Computed values

Formula  Symmetry  Theory  Result
D022 Ga₃Ta  -  r²SCAN  distance between nearest gallium atoms 2.68 Å; shortest Ta–Ga distance 2.68 Å
triclinic C₂₀H₁₂ClFO₂S  P1̄  HSE06  calculated band gap 3.21 eV
rhombohedral PdCaF₆  R3̄  GW (G0W0@r²SCAN)  calculated direct band gap 6.24 eV; quasiparticle renormalization factor Z at the VBM 0.76; renormalisation factor Z at the conduction-band minimum 0.78; calculated fundamental gap including spin–orbit effects 6.19 eV; calculated minimum direct band gap with spin-orbit coupling 6.22 eV
triclinic WCrMg₂O₆  P1  r²SCAN+U  G-modulus 100 GPa; modulus of elasticity in tension 257 GPa; Poisson coefficient 0.28; volumetric mass density 6.10 g/cm3; K 195 GPa; universal anisotropic index 0.08
monoclinic Ag₂Y₆S  P2₁/c  r²SCAN  average Y Bader charge 1.13 e; average Ag Bader charge -2.50 e; average S Bader charge -1.79 e
tetragonal Fe₂ScB₂  I4/mmm  r²SCAN  net magnetization 0.69 μB per atom
tetragonal Al₂FeS₄  I4̄  r²SCAN  electric field gradient V_zz at Fe -14.9 ×10²¹ V/m²; EFG asymmetry parameter η at the Fe site 0.45; electric field gradient V_zz at S -6.76 ×10²¹ V/m²; EFG asymmetry parameter η at the S site 0.45; magnitude of C_Q(S) 11.3 MHz; highest-frequency S NQR line 5.86 MHz
trigonal IrRhBaO₆  P312  r²SCAN  bulk modulus K 95 GPa